With WC, we obtain for Na substituting for Mo in MgMoN2 (P63/mmc) (1 in 8) (remark: doubtful: it includes the strain energy of another functional's geometry) a substitution energy E_sub of 6.5 eV.
Calculations on Rb substituting for Na in Na2RuF6 (P-31m) (1 in 6) with r2SCAN (remark: doubtful: the reference from which the result counts may be unsound) yield a substitution energy E_sub of -0.1 eV.
Calculations on a (10-11)-oriented surface of Fe3Ga2 (R-3m, #166) (slab thickness = 8.3 Å) with r2SCAN yield a net spin moment of 1.5 μB/atom.
Calculations on a P-on-N substitution (P_N) in Nb8CN4 (P4/mmm, #123) (P doping level: 12.5%) with r2SCAN yield a unit-cell edge length a of 4.426 angstrom, a cell parameter along the c axis of 8.909 angstrom, an average nearest-neighbor distance at the 6-coordinate dopant site of 2.378 angstrom and a volumetric strain based on volume per atom of 4.417 %.